## CrRb2F5 (P4/mmm), neutral interstitial F, 32-atom supercell
r2SCAN results
remark: doubtful
cell spin magnetic moment: 0.000 μB
largest on-site spin moment: 2.318 μB